DFT results

Formula, Symmetry, Case, Method, Ionization potential [eV]
ScInN2, P4/mmm, "(110) surface, 9.0 Å film", PBE, 3.6